DFT results

r²SCAN+rVV10 gives a neutral iridium-on-tantalum antisite defect (Ir(Ta)) in TaIrCo6 (No. 123) (32-atom host supercell, chemical potentials taken from the elemental phases) (remark: doubtful: it includes the strain energy of another functional's geometry) a formation energy of 0.53 eV. r²SCAN+D4 gives a neutral zinc vacancy (V(Zn)) (site 4 of 4) in ordered ZnS0.75Te0.25 (No. 160) (32-atom host supercell, chemical potentials taken from the elemental phases) (remark: doubtful) a formation energy of 3.31 eV. TM predicts that a neutral hafnium vacancy (V(Hf)) (site 4 of 4) in ordered HfS1.25Te0.75 (No. 6) (24-atom host supercell, chemical potentials taken from the elemental phases) (remark: doubtful: it includes the strain energy of another functional's geometry) has a formation energy of 4.72 eV. PBEsol gives a neutral oxygen vacancy (V(O)) (site 1 of 8) in ordered Mg0.5Cd0.25Zn0.25O (No. 6) (64-atom host supercell, chemical potentials taken from the elemental phases) a formation energy of 2.76 eV. PBEsol predicts that a neutral bismuth vacancy (V(Bi)) (next to 8 Bi and 4 La) in CaLaBi6 (No. 123) (32-atom host supercell, chemical potentials taken from the elemental phases) (remark: doubtful) has a formation energy of 0.84 eV. r²SCAN gives a neutral nitrogen vacancy (V(N)) (next to 1 Al and 5 Sc) in YSc4AlN6 (No. 6) (24-atom host supercell, chemical potentials taken from the elemental phases) a formation energy of 3.87 eV. r²SCAN gives a neutral manganese-on-silicon antisite defect (Mn(Si)) in MnPd5Si (No. 123) (28-atom host supercell, chemical potentials taken from the elemental phases) a formation energy of 2.51 eV. LDA gives a neutral titanium-on-zirconium antisite defect (Ti(Zr)) in ordered Zr0.5Ti1.5N (No. 38) (24-atom host supercell, chemical potentials taken from the elemental phases) (remark: doubtful: it includes the strain energy of another functional's geometry) a formation energy of 0.15 eV. r²SCAN+rVV10 gives a neutral Pt vacancy (site 2 of 4) in Nb2CrPt9 (P4/mmm) (24-atom cell, from the pure elements) (remark: doubtful: it includes the strain energy of another functional's geometry) a formation energy of 2.13 eV. r²SCAN+D4 predicts that a neutral sulfur vacancy (V(S)) (site 3 of 3) in Cd2Zn4S3Se3 (No. 156) (48-atom host supercell, chemical potentials taken from the elemental phases) has a formation energy of 4.12 eV. LDA predicts that a neutral Cl vacancy in a sheet of AlOCl (24-atom cell, from the pure elements) (remark: doubtful: it includes the strain energy of another functional's geometry) has a formation energy of 3.96 eV. r²SCAN predicts that a neutral boron vacancy (V(B)) in NaSr3Be3B3O9F4 (No. 160) (46-atom host supercell, chemical potentials taken from the elemental phases) (remark: doubtful: the run may have ended in a false, metastable or unconverged electronic or spin state) has a formation energy of 11.08 eV. rVV10 predicts that a neutral calcium vacancy (V(Ca)) in CaTl2O4 (No. 63) (42-atom host supercell, chemical potentials taken from the elemental phases) (remark: doubtful: it includes the strain energy of another functional's geometry) has a formation energy of 9.03 eV. mBEEF predicts that a neutral Ag-on-Au antisite (site 2 of 2) in Au2Ag (Pnma) (24-atom cell, Au-rich) (remark: doubtful: it includes the strain energy of another functional's geometry) has a formation energy of 0.13 eV. PBEsol gives a neutral bismuth vacancy (V(Bi)) in BiAs3 (No. 166) (As-rich limit, 32-atom supercell) a formation energy of 1.57 eV. HSE06 gives a neutral zinc-on-mercury antisite defect (Zn(Hg)) in ordered Hg0.4Zn0.6Se (No. 8) (30-atom host supercell, chemical potentials taken from the elemental phases) a formation energy of -1.08 eV. r²SCAN gives a neutral Pt-on-Ga antisite in Rh6PtGa (C2/m) (32-atom cell, from the pure elements) a formation energy of 1.15 eV. r²SCAN predicts that a neutral selenium-on-germanium antisite defect (Se(Ge)) (site 6 of 6) in Ge6SSe4Te (No. 1) (24-atom host supercell, chemical potentials taken from the elemental phases) (remark: doubtful: it relaxed to a cell whose proportions differ from the given one's by over 8%) has a formation energy of 1.31 eV. PBEsol predicts that a neutral oxygen self-interstitial (O(i)) in CaGa2As2O7 (No. 155) (36-atom host supercell, chemical potentials taken from the elemental phases) has a formation energy of -1.09 eV. MACE-MPA-0 (machine-learned potential) predicts that a neutral sodium vacancy (V(Na)) in ordered Cs0.5K0.5NaTe (No. 99) (24-atom host supercell, chemical potentials taken from the elemental phases) has a formation energy of 1.60 eV. SOGGA11 gives a neutral lithium vacancy (V(Li)) in LiLuS2 (No. 166) (28-atom host supercell, chemical potentials taken from the elemental phases) (remark: doubtful: it includes the strain energy of another functional's geometry) a formation energy of 3.25 eV. r²SCAN gives a neutral Sn vacancy in Zr5AlSn3 (P63/mcm) (36-atom cell, from the pure elements) a formation energy of 4.02 eV. PBEsol predicts that a neutral Cu vacancy (next to 8 Cu and 4 Ni) in NiCu4 (I4/mmm) (25-atom cell, Ni-rich) has a formation energy of 1.54 eV. PET-OMAD-S (machine-learned potential) predicts that a neutral W-on-Nb antisite in NbWO4 (I41md) (36-atom cell, from the pure elements) has a formation energy of 1.97 eV. SevenNet-l3i5 (machine-learned potential) predicts that a neutral tantalum-on-iron antisite defect (Ta(Fe)) in HfTaFe4 (No. 216) (24-atom host supercell, chemical potentials taken from the elemental phases) has a formation energy of 0.63 eV. rVV10 predicts that a neutral palladium self-interstitial (Pd(i)) in UPdSb2 (No. 129) (32-atom host supercell, chemical potentials taken from the elemental phases) (remark: doubtful: it includes the strain energy of another functional's geometry) has a formation energy of 0.46 eV. PET-OMat-S (machine-learned potential) predicts that a neutral copper vacancy (V(Cu)) in AgCu4In (No. 216) (24-atom host supercell, chemical potentials taken from the elemental phases) has a formation energy of 0.73 eV. rev-vdW-DF2 predicts that a neutral tin self-interstitial (Sn(i)) in SnPtS4 (No. 156) (24-atom host supercell, chemical potentials taken from the elemental phases) has a formation energy of 0.88 eV. PBEsol predicts that neutral boron in an interstitial position (B(i)) in WRh7 (No. 225) (Rh-rich limit, 32-atom supercell) has a formation energy of 0.20 eV. r²SCAN+D3(BJ) predicts that a neutral Zn vacancy in SrAg2Zn (R3m) (32-atom cell, from the pure elements) (remark: doubtful) has a formation energy of 0.75 eV. optB88-vdW gives a neutral mercury-on-thallium antisite defect (Hg(Tl)) in Tl2Hg3Se4 (No. 15) (36-atom host supercell, chemical potentials taken from the elemental phases) (remark: doubtful: it includes the strain energy of another functional's geometry) a formation energy of 1.32 eV. r²SCAN+SOC gives a neutral magnesium-on-calcium antisite defect (Mg(Ca)) in CaMg2PBi (No. 156) (45-atom host supercell, chemical potentials taken from the elemental phases) (remark: doubtful: it includes the strain energy of another functional's geometry) a formation energy of 2.05 eV.